Calculated properties

Q: What does PBEsol+DMFT give for vanadium-site Nb in monoclinic CdV$_2$Cl$_6$ in C2/m, monoclinic (1 in 6) (remark: not the ground state)?
A: The largest lasting magnetic moment of any d shell in the paramagnetic regime is 2.970 μB and the max. d-shell μ$_{inst}$ is 3.046 μB.

Task: estimate the r2SCAN meta-GGA result for a (001) film of MgPd2As (about 8 Å thick (on the ordered crystal's own axes)).
Answer: E$_{vac}$ − E$_F$ 4.5 eV

Q: What does r²SCAN+SOC give for Pt5NiGeSi2 in C2?
A: The density of states within about 0.4 eV of the Fermi energy is 0.322 states/eV per atom.

Q: What does DFT (PBEsol) give for Hf-site In in cubic HfFeF$_6$ (1 in 4)?
A: The density of states within about 0.4 eV of the Fermi energy is 0.402 states/eV per atom, the spin polarization ratio near the Fermi energy is -100 %, the net spin magnetic moment per cell is 17 μB and the largest atomic spin magnetic moment is 3.527 μB.

Q: What does DFT (PBEsol) give for Ag-site Cu in tetragonal Sn$_4$AgIr$_3$Sr$_2$ in P$\bar{4}$m2, tetragonal (1 in 4)?
A: The substitutional energy is 0.0 eV.

Task: estimate the r²SCAN+rVV10 result for Sc-site Ni (site 2 of 2) in orthorhombic scandium(III) sulfide in Fddd, orthorhombic (1 in 16).
Answer: substitutional energy 6.0 eV

Task: estimate the r2SCAN meta-GGA result for a (001) film of ZrMg (about 10 Å thick ({100} on the underlying cubic axes), with Zn for the outermost Mg).
Answer: E$_{vac}$ − E$_F$ 3.8 eV

Task: estimate the r²SCAN+rVV10 result for the (110) surface of ScVFe2 in P4/mmm (10.3 Å film) (remark: doubtful: it includes the strain energy of another functional's geometry).
Answer: γ$_{surf}$ 2.6 J m-2

Q: What does PET-MAD-S 1.6 (machine-learned potential) give for monoclinic Pt$_6$Hf$_4$Cd$_3$Mg in Pm, monoclinic?
A: The V/N is 19 Å^3/atom.

Q: What does rVV10 give for hexagonal AuYO$_2$ in P6$_3$/mmc, hexagonal?
A: The calculated width of the largest electronic gap close to E$_F$ is 2.607 eV and the calculated E$_{gap}$ (HOMO-LUMO) is 2.607 eV.

Q: What does HSE06 hybrid DFT give for MgScNi in P4/mmm?
A: The calculated E$_{gap}$ is 0.0 eV.

Q: What does HSE06 hybrid DFT give for Te-site S in cubic FeTiTe in F$\bar{4}$3m, cubic (1 in 16)?
A: The calculated width of the largest electronic gap close to E$_F$ is 1.980 eV and the calculated E$_{gap}$ (HOMO-LUMO) is 1.980 eV.

Q: What does r²SCAN+rVV10 give for trigonal NiFe$_2$Mn in P3m1, trigonal?
A: The net spin moment is 2.5 μB per atom.

Task: estimate the DFT (PBEsol) result for the (11-20) surface of LiCrSe2 in R-3m (3.7 Å film).
Answer: γ$_{surf}$ 0.6 J m-2

Q: What does r2SCAN meta-GGA give for rhombohedral Mo$_3$W$_4$ in R3m, rhombohedral?
A: The density of states within about 0.2 eV of the Fermi energy is 0.466 states/eV per atom.

Q: What does PET-OMAD-S (machine-learned potential) give for Sn substituting for Mg in Mg2WPd9 in P4/mmm (1 in 8)?
A: The substitutional energy is -0.3 eV.

Task: estimate the SevenNet-l3i5 (machine-learned potential) result for orthorhombic Nb$_3$Ta$_5$Si$_6$ in Amm2, orthorhombic.
Answer: shear sound speed (polycrystalline) 2.087 km s⁻¹ and elastic-constant Debye temperature T$_D$ 278.5 K

Q: What does r2SCAN meta-GGA give for Se-site Br (site 1 of 8) in triclinic Ta$_2$Hf$_3$S$_2$Se$_8$ in P1, triclinic (1 in 16)?
A: The density of states within about 0.4 eV of the Fermi energy is 0.229 states/eV per atom.

Q: What does r2SCAN meta-GGA give for a neutral In-site vacancy (next to 4 Au, 3 Sb and 3 Sn) in monoclinic SnIn$_3$Au$_4$Sb$_4$ in Cm, monoclinic (36-atom cell, from the pure elements)?
A: The E$_{form}$ is 0.2 eV.

Q: What does optB88-vdW give for a (100)-oriented orthorhombic Ca$_2$MgSbBi surface in Cmc2$_1$, orthorhombic (9.4 Å film)?
A: The ionisation energy is 3.7 eV.

Q: What does r²SCAN+SOC give for ScIn2Al2N5 in Cm?
A: The CBM effective mass is 0.28 m₀.

Q: What does PBEsol+DMFT give for delta′-NbN in P63/mmc?
A: The largest lasting magnetic moment of any d shell in the paramagnetic regime is 0.010 μB, the max. d-shell μ$_{inst}$ is 1.565 μB and the mass enhancement factor is 1.073.

Q: What does r2SCAN meta-GGA give for Cl-site Br in monoclinic CsClF$_2$ in C2/m, monoclinic (1 in 8)?
A: The cell parameter a is 8.536 Å, the lattice parameter b is 4.928 Å, the c is 5.622 Å, the ⟨d$_{NN}$⟩ (dopant site, 2-fold coordination) is 1.971 Å and the volume change per atom is 0.639 %.

Task: estimate the r²SCAN+SOC result for a neutral Pt antisite on the Mg site in tetragonal Ga$_3$Pt$_4$MgSr$_2$ in P$\bar{4}$m2, tetragonal (40-atom cell).
Answer: density of states within about 0.4 eV of the Fermi energy 0.415 states/eV per atom

Q: What does BEEF-vdW give for orthorhombic Ga$_2$Cu$_4$AuAgTe$_8$ in Imm2, orthorhombic?
A: The density of states within about 0.4 eV of the Fermi energy is 0.477 states/eV per atom.

Q: What does HISS give for a (10$\bar{1}$0)-oriented rhombohedral PdCoRh$_2$Sc$_4$ surface in R$\bar{3}$m, rhombohedral (6.5 Å film)?
A: The density of states within about 0.2 eV of the Fermi energy is 0.420 states/eV per atom.

Task: estimate the HISS result for a (10$\bar{1}$1)-oriented trigonal dititanium nitride surface in P$\bar{3}$1m, trigonal (12.9 Å film) (remark: doubtful: it includes the strain energy of another functional's geometry).
Answer: γ$_{surf}$ 2.4 J m-2

Task: estimate the BLYP result for a (11$\bar{2}$0)-oriented hexagonal NiIr$_3$ surface in P$\bar{6}$m2, hexagonal (6.7 Å film).
Answer: calculated E$_{gap}$ 0.0 eV

Task: estimate the r2SCAN meta-GGA result for a neutral Sn-site vacancy in tetragonal SnBa$_4$P in P4/mmm, tetragonal (24-atom cell).
Answer: avg. 1NN radial relaxation around the defect (+ outward, − inward) 0.079 Å and maximum change in position of a host atom 0.083 Å

Q: What does HSE06 hybrid DFT give for a (001)-oriented tetragonal cadmium diarsenide surface in P4$_1$2$_1$2, tetragonal (10.3 Å film)?
A: The ionisation energy is 4.9 eV.

Task: estimate the PET-OMat-S (machine-learned potential) result for a neutral As-site vacancy in orthorhombic AlIn$_3$P$_3$As in Pmm2, orthorhombic (32-atom cell, from the pure elements).
Answer: E$_{form}$ 1.9 eV

Task: estimate the BEEF-vdW result for the (100) surface of Sc5SnTe5 in C2/m (12.2 Å film).
Answer: density of states within about 0.2 eV of the Fermi energy 0.440 states/eV per atom